Calculated properties

r2SCAN meta-GGA gives double perovskite CaBa₂TeO₆ a pressure coefficient dω/dp of the highest optical phonon of 7.4 cm-1/GPa, a −d ln ω_max/d ln V of 1.17, a minimum Grüneisen coefficient of vibrational modes with wavenumbers of at least 50 cm-1 of 0.55 and a volumetric elastic modulus of 118 GPa.